Computed values

Within r2SCAN meta-GGA, an H atom (neighbours Zn at 1.74 Å (which has 4 O), In at 2.06 Å (5 O); nearest O at 2.33 and 2.42 Å) with the most spin in its sphere at interstitial H (charge 0; as H on metal; nearest metals Zn at 1.7 Å, In at 2.1 Å, Ga at 2.7 Å, Zn at 2.8 Å and Ga at 3.0 Å) in amorphous InGaZnO4 (cooled at 270 K/ps) (remark: a learned potential made the glass; the structure isn't a minimum in HSE06; this form is never the stable one in HSE06) is found to have a ¹H a_iso of 718 MHz, a smallest-magnitude eigenvalue of the ¹H hyperfine matrix of 715 MHz, a second-strongest principal hyperfine coupling to the hydrogen-1 nucleus of 717 MHz and a ¹H hyperfine coupling tensor principal component (largest in magnitude) of 722 MHz.